First-principles data

TlMoF4 in C2/c by r2SCAN+U → particle elongation (Gibbs–Wulff construction) 1, equilibrium crystal shape (ECS) flatness 1.943, Wulff area ratio A<sub>hkl</sub>/A<sub>total</sub> for the dominant form 46 %, area-weighted mean surface energy from the Wulff construction 0.42 J/m^2, nanoparticle formation energy (size 5 nm) -2.486 eV/atom, sphericity of the Wulff shape 0.84
YMgO in #64 by r2SCAN → particle elongation (Gibbs–Wulff construction) 1.02, equilibrium crystal shape (ECS) flatness 1.158, area-weighted mean surface energy from the Wulff construction 0.84 J/m^2, nanoparticle formation energy (size 5 nm) -1.981 eV/atom
CuZn2InSe4 in I-42m by r2SCAN+rVV10 → particle elongation (Gibbs–Wulff construction) 1.04, equilibrium crystal shape (ECS) flatness 1, Wulff area ratio A<sub>hkl</sub>/A<sub>total</sub> for the dominant form 55.8 %, area-weighted mean surface energy from the Wulff construction 0.57 J/m^2, nanoparticle formation energy (size 5 nm) -0.568 eV/atom, sphericity of the Wulff shape 0.92
Ta3Se4 in P63/m by r2SCAN+rVV10 → particle elongation (Gibbs–Wulff construction) 1.29, equilibrium crystal shape (ECS) flatness 1, Wulff area ratio A<sub>hkl</sub>/A<sub>total</sub> for the dominant form 45 %, area-weighted mean surface energy from the Wulff construction 0.88 J/m^2, nanoparticle formation energy (size 5 nm) -0.691 eV/atom, sphericity of the Wulff shape 0.94